Calculated properties

ZnCrHf₂ (P4/mmm) was studied in RPA@r²SCAN, where its enthalpy of formation equals -0.1 eV per atom.
Within DFT-HSE06, V₃Hf (P4/nmm) is found to have an enthalpy of formation of 0.1 eV per atom.